DFT results

Q: What does HSE06-D3//r2SCAN+rVV10 give for HCHO adsorbed on Cl-terminated Si(100)-(2×1) with one Cl per dimer atom (molecularly adsorbed at 0.85 per nm²) (remark: not checked against measurements; at best metastable, as a reacted form is lower in r2SCAN+rVV10)?
A: The adsorption energy (negative if bound) is -0.17 eV.

Q: What does harmonic transition-state theory on optB88-vdW//rev-vdW-DF2 give for the elementary step Co(NO)* + * → Co* + NO* on Co(0001) (remark: the same calculation in rev-vdW-DF2 missed its lab check on barriers; a ligand is bound by another atom than usual)?
A: The log10 of the forward rate constant in s⁻¹ (200 °C) is 10.8, the log10 of the forward rate constant in s⁻¹ (300 °C) is 11.2 and the log10 of the forward rate constant in s⁻¹ (400 °C) is 11.4.

Task: estimate the r2SCAN+rVV10 result for C2H6 adsorbed on OH-terminated 4H-SiC(0001), with one OH on each top Si atom (molecularly adsorbed at 1.02 per nm²) (remark: not checked against measurements; an idealized termination).
Answer: adsorption energy (negative if bound) -0.21 eV

Q: What does r²SCAN give for an O atom (bonded to 3 In and 1 Ga; 3.04 Å from the defect) at an O vacancy holding one H (charge +1; as H on metal; the missing O was bonded to 1 In, 1 Ga and 2 Zn; nearest metals In at 1.9 Å, Zn at 2.0 Å, Zn at 2.1 Å, Ga at 2.2 Å and Ga at 3.6 Å) in amorphous In-Ga-Zn oxide (In:Ga:Zn = 2:1:1) (remark: such values missed their lab check; a learned potential made the glass)?
A: The quadrupole coupling C_Q of ¹⁷O is -2.86 MHz and the field-gradient asymmetry η is 0.45.

Task: estimate the LDA result for wurtzite GaN with B on 4.17% of the cation sites ((0001) film at -1% biaxial strain, one quasi-random Ga46B2N48 cell, uniform polarization reversal through the layered hexagonal structure) (remark: not checked against measurements).
Answer: switching barrier 593.2 meV per formula unit and energy of the reversed state relative to the start, with the dopants left in place 0.0 meV per formula unit

Task: estimate the HSE06 result for Cr(Si) in zinc-blende Si0.5Ge0.5 (alloy with ordered site occupancies, energetically preferred defect structure taken separately for each charge) (remark: not checked against measurements).
Answer: lowest principal value of the elastic dipole (positive if it expands the crystal) (charge -1, Fermi level at the valence band top) -0.3 eV, middle principal value of the elastic dipole (positive if it expands the crystal) (charge -1, Fermi level at the valence band top) 0.5 eV and highest principal value of the elastic dipole (positive if it expands the crystal) (charge -1, Fermi level at the valence band top) 8.9 eV

Task: estimate the transition-state theory on r2SCAN+rVV10 result for the reaction Mo(CO)6 → MoC6O6(NH2)* (in which the surface's Si-N bond parts, with what it took from the surface in brackets) at a full inhibitor layer of acetylacetone (enol) (bound by Hacac + NH2* → C5H7O2* + NH3; 3.4 per nm²), less one molecule per cell, on amorphous Si3N4 surface with 4.3 NH2 nm⁻² and 4.3 NH nm⁻² (A = 1.16 nm², P = 10 Pa) (remark: not checked against measurements; an unconfirmed saddle; its edge-sharing tetrahedra may be unusually reactive; one patch of a glass that a learned potential made; the slab has a lower form; with estimated vibrations).
Answer: log10 of the prefactor of the reaction from the adsorbed state in s⁻¹ (250 °C) 12.2 and log10 of the rate constant of the reaction from the adsorbed state in s⁻¹ (250 °C) -3.4

Q: What does r2SCAN+rVV10 give for Sc in place of Al paired with Sc in place of Al at the 180° domain wall on (10-10) in wurtzite AlN (the zigzag inversion boundary IDB*, charge 0, defect at (0.333, 0.667, 0) and (-0.667, -0.333, 0) of the non-polar parent's cell, one defect per 93 Å² of wall) (remark: not checked against measurements)?
A: The binding energy to the wall (positive if they attract) is 0.062 eV and the size of its energy difference between the two domains is 0.000 eV.

Task: estimate the rev-vdW-DF2 result for Al/Ni-terminated NiAl(110) with adsorbed NCH2CH2N (remark: this method missed its lab check).
Answer: formation energy (against NH3(g), CH4(g) and H2(g)) 1.84 eV

Q: What does r2SCAN on r2SCAN+rVV10 geometries give for a C atom (bonded to 3 H and Si; one of 3 alike) of intact adsorbed SiMe3Cl on adsorbate-free Rh (111) facet (θ = 1.01 nm⁻²) (remark: at best metastable, as a reacted form is lower)?
A: The Bader charge of C (ground state) is -0.78 e and the range of the initial-state C 1s shifts over the like atoms (highest less lowest) is 0.15 eV.

Q: What does ωB97M-V with measured sublimation enthalpies give for the reaction Ru(cymene)(chd)(g) + 8 N2H4(g) → Ru(s) + 16 HCN(g) + 19 H2(g) (chd: 1,3-cyclohexadiene, cymene: p-cymene) (remark: this method missed its lab check)?
A: The reaction enthalpy at 298 K is 14.46 eV.

Task: estimate the transition-state theory on rev-vdW-DF2//r2SCAN+rVV10 result for the reaction O-[C3H9Si]* + Hf(MeCp)2Me(OMe) → O-Hf(MeCp)2(OMe)* + [C3H9Si]Me (Hf(MeCp)2Me(OMe) = methoxo(methyl)bis(methylcyclopentadienyl)hafnium) at a full inhibitor layer of (dimethylamino)trimethylsilane (bound by SiMe3(NMe2) + H* → SiC3H9* + C2H7N; 2.8 per nm²), less one molecule per cell, on a-SiO2 slab with 4.1 surface OH per nm² (A = 1.45 nm², P = 10 Pa) (remark: not checked against measurements; an unconfirmed saddle; one patch of a glass that a learned potential made; the slab has a lower form; with estimated vibrations).
Answer: log10 of the rate constant of the reaction from the adsorbed state in s⁻¹ (250 °C) -10.7

Task: estimate the rev-vdW-DF2//r2SCAN+rVV10 result for the reaction O(g) → O(surface) on clean W(110) surface after uptake of 1.2 O atoms/nm² (surface area of 0.85 nm² per cell) (remark: r2SCAN+rVV10 missed its lab check).
Answer: mean reaction energy (from zero up to this coverage) -7.39 eV

Q: What does HISS give for the (Va(O) + Mg(Zn)) complex in InGaZnO4 (space group No. 10) (cation-ordered structure, O site coordinated by 3 In + 1 Zn (mean distance 2.12 Å), total magnetic moment 0 μB for q = +2 and 1 μB for q = +1) (remark: one charge is never the lowest (negative U); the pair isn't bound at some charges)?
A: The mass-weighted displacement ΔQ between the charge states (+2/+1) is 4.09 amu^½ Å and the largest displacement of an atom between the charge states (+2/+1) is 0.21 Å.

Q: What does ωB97X-D3(BJ) give for gaseous MgBr(OH)⁻ (doublet, anion of: bromo(hydroxo)magnesium)?
A: The Hirshfeld charge on the Mg atom is 0.01 e, the Hirshfeld charge on the Br atom is -0.53 e, the Hirshfeld charge on the hydroxo ligand is -0.48 e, the Hirshfeld spin population on the Mg atom is 0.90, the Hirshfeld spin population on the Br atom is 0.07 and the Hirshfeld spin population on the hydroxo ligand is 0.04.

Task: estimate the RPBE//rev-vdW-DF2 result for O3(ads) → O2(ads) + O(ads) on the Pt(111) surface (remark: not checked against measurements).
Answer: reaction energy (each species adsorbed separately) -1.30 eV